{"formula": "SrBiCuS3", "sg": "Cmcm", "xc": "DFT (r2SCAN)", "net spin moment [μ_B/atom]": 0.00}
{"formula": "Y2Pd2O7", "sg": "Fd-3m, cubic", "case": "(211) slab", "xc": "r2SCAN+rVV10", "remark": "may be polar", "surface energy σ [J/m²]": 2.33}
{"formula": "TiPt7", "sg": "I4/mmm, tetragonal", "xc": "DFT (r2SCAN)", "formation energy per atom [eV atom⁻¹]": -0.51}
{"formula": "ZnInS2", "sg": "P-3m1, trigonal", "xc": "r2SCAN+rVV10", "average surface energy of the equilibrium crystal shape [J/m²]": 0.34, "percentage area of the main crystallographic form in the equilibrium habit [%]": 47, "particle flatness (Wulff model)": 2.36, "elongation of the equilibrium crystal habit": 1, "Wulff crystal sphericity": 0.79, "5 nm particle formation energy [eV atom⁻¹]": -0.683}
{"formula": "Cd2GeS4", "sg": "I-4, tetragonal", "case": "(103) slab", "xc": "DFT (r2SCAN)", "remark": "may be polar", "surface energy σ [J/m²]": 0.59}
{"formula": "Be2BPN4", "sg": "Pmn21, orthorhombic", "xc": "r2SCAN+rVV10", "calculated bandgap energy [eV]": 5.29}
{"formula": "MoGa2", "sg": "P6222, hexagonal", "xc": "hybrid DFT (HSE06)", "site magnetic moment (max.) [Bohr magnetons]": 0.30, "volume magnetization μ0M [T]": 0.11}
{"formula": "CsPa3O2N4", "sg": "C2/m, monoclinic", "xc": "r2SCAN+rVV10", "shear modulus μ [GPa]": 38, "elastic modulus (E) [GPa]": 101}